{"compound": "tetragonal MnCuZn2", "space_group": "P4/mmm", "method": "r2SCAN", "maximum spin moment within an atomic sphere [μB]": 3.86}
{"compound": "tetragonal Ti12NiAl3", "space_group": "P4/mmm", "method": "r2SCAN", "maximum spin moment within an atomic sphere [μB]": 0.66}